Simulation summary

A germanium atom occupying an arsenic lattice site in HfZrAs₂S₂ (C2) (sublattice concentration 1/10) was studied in r2SCAN+SOC (remark: doubtful: it includes the strain energy of another functional's geometry), where its substitution energy equals 1.1 eV.